Simulation summary

r2SCAN meta-GGA run on C1 Nb10 Si6 (P-31m), (10-11) face, terminated by Nb over NbSi finished: work function φ = 3.72 eV
r2SCAN meta-GGA run on D024 ZrPt3 (P63/mmc), (10-11) face, terminated by 2 Pt over ZrPt3 finished: work function φ = 5.00 eV
r2SCAN meta-GGA run on Ce1 Sn3 (Pm-3m), (100) face, terminated by 2 Sn over CeSn finished: work function φ = 4.45 eV
r2SCAN meta-GGA run on YCoC2 (Amm2), (011) surface, ending in Co over C finished: work function φ = 4.16 eV
r2SCAN meta-GGA run on I1 Mo3 S3 (R-3), (01-12) face, terminated by I (out of MoI) over S, Mo (out of MoI) and Mo finished: work function φ = 4.85 eV
r2SCAN meta-GGA run on Ca2Rh5B4 (Fmmm), (010) surface, ending in 2 B over 4 Rh finished: work function φ = 5.38 eV
r2SCAN meta-GGA run on Er1 Rh2 Si2 (I4/mmm), (103) face, terminated by Rh over Si finished: work function φ = 4.30 eV
r2SCAN meta-GGA run on K3 Mn2 O8 (R-3m), (0001) face, terminated by K over 3 O finished: work function φ = 3.76 eV
r2SCAN meta-GGA run on Ca1 Ni1 Si2 Zn1 (I-4m2), (101) face, terminated by Zn over Si finished: work function φ = 4.55 eV
r2SCAN meta-GGA run on Ni2 Sc2 Sn1 (P4/mbm), (110) face, terminated by Sc over 2 Sn finished: work function φ = 3.59 eV
r2SCAN meta-GGA run on C4 Sc3 (P4/mnc), (101) face, terminated by C over C finished: work function φ = 4.00 eV
r2SCAN meta-GGA run on CaPtCuSi2 (I-4m2), (101) surface, ending in half a plane of Ca over Cu finished: work function φ = 2.71 eV
r2SCAN meta-GGA run on Mn1 Si2 Zr1 (Immm), (011) face, terminated by Zr over Mn2Si4 finished: work function φ = 3.47 eV
r2SCAN meta-GGA run on Al9 Mn2 (P21/c), (010) face, terminated by Al over Al and MnAl finished: work function φ = 4.20 eV
r2SCAN meta-GGA run on half-Heusler MgCuSn, (111) face, terminated by Sn over Cu finished: work function φ = 4.43 eV
r²SCAN+rVV10 run on Cl1 H1 Sc1 (R-3m), (0001) face, terminated by Cl over Sc finished: work function φ = 3.77 eV